Simulation summary

HSE06 ΔSCF on r²SCAN geometries predicts that an In atom (neighbours O at 2.09, 2.14, 2.20, 2.28 and 2.31 Å; H at 1.83 Å; nearest metal Zn at 3.00 Å; 1.83 Å from the defect) at an O vacancy holding one H (charge -1; as H on metal; the missing O was bonded to 3 In and 1 Zn; nearest metals Zn at 1.7 Å, In at 2.0 Å, In at 2.3 Å, In at 2.3 Å and Zn at 3.0 Å) in InGaZnO4 with an amorphous structure (remark: not checked against measurements; a learned potential made the glass; it may ionize in a larger cell; metals trap two of the electrons, and in HSE06 such forms are almost never as stable as charge +1; without the cell's charged background, about 0.2 eV higher per unit of positive charge) has a core-level In 3d binding-energy shift (relative to its element's mean in the defect-free film) of -0.36 eV.